Crystal	System	Method	Remark	Ca off-site displacement, q = -1 [Å]
B-Nb₂O₅	Ca-for-Nb substitution	DD-RSH-CAM	this charge state isn't settled	0.07